Calculated properties

We ran ωB97M-V without VV10//ωB97X-D3(BJ) on gaseous ScH2 (name: scandium dihydride) and found that its dipole moment is 3.46 D.